DFT results

| Compound | Space group | Case | Theory | Effective mass of electrons [mₑ] |
|---|---|---|---|---|
| ScGe2SbTe5 | P3m1, #156 | uniaxially strained by +0.5% along [11-20] | rev-vdW-DF2 | 0.21 |